Calculated properties

Within PBE+D3(BJ), a substitutional Bi impurity at the S site (BiS) (site 3 of 4) in W3MoS4Se4 [P3m1] (sublattice concentration 1/12) is found to have a lattice constant a of 3.223 Å, a unit-cell edge length c of 25.31 Å, an average distance from the dopant site to its 3 nearest neighbors of 2.887 Å and a relative change in volume per atom of 2.153 %.
Within PBEsol, GeSi5N8 [Pm] is found to have a lattice constant a of 7.678 Å, a lattice parameter b of 2.939 Å, a unit-cell edge length c of 7.701 Å and a β angle of the conventional unit cell of 119.8 °.
Within PBE+D3(BJ), TaMo3S8 [Pmm2] is found to have a lattice constant a of 3.191 Å, a lattice parameter b of 11.95 Å and a unit-cell edge length c of 5.532 Å.
Within PBE, Sn2PbSi [Pmm2] is found to have a lattice constant a of 4.519 Å, a lattice parameter b of 4.584 Å and a unit-cell edge length c of 6.528 Å.
Within PBEsol, BaTaO3 [R-3m] is found to have a lattice constant a of 5.772 Å, a unit-cell edge length c of 7.076 Å, a D_calc of 8.936 g cm⁻³, an average nearest-neighbor distance ⟨d_NN⟩ of 2.210 Å and a mean interatomic distance between barium and its 12 nearest neighbouring atoms of 2.887 Å.
Within PBEsol, CdMnZnTe3 [Imm2] is found to have a lattice constant a of 4.412 Å, a lattice parameter b of 4.423 Å, a unit-cell edge length c of 18.76 Å, a D_calc of 5.584 g cm⁻³, an average nearest-neighbor distance ⟨d_NN⟩ of 2.681 Å and a minimum atomic pair distance r_min of 2.642 Å.
CdZnO2 [P3m1] (with -2.4% equibiaxial strain parallel to (0001) in the ordered crystal's frame) was studied in PBEsol, where its lattice constant a equals 3.292 Å and its unit-cell edge length c equals 5.759 Å.
Within PBE, a substitutional Mo impurity at the Nb site (MoNb) (site 2 of 4) in TaNb3Sb4 [Cm] (sublattice concentration 1/12) is found to have a lattice constant a of 7.468 Å, a lattice parameter b of 7.481 Å, a unit-cell edge length c of 12.79 Å, an average distance from the dopant site to its 6 nearest neighbors of 2.784 Å and a relative change in volume per atom of -0.536 %.